Computed values

compound & method & remark & reaction energy for separately adsorbed reactants and products [eV] \\
\hline
elementary step CHCHCHCHCC* + * → CHCCHCHCC* + H* on Mo(110) & r2SCAN+rVV10//rev-vdW-DF2 & not checked against measurements & -0.95 \\
the reaction SiH3SiH2* → SiH3* + SiH2* on Ru(10-15) & optB88-vdW//rev-vdW-DF2 & not checked against measurements; an adsorbate has partly split & -0.52 \\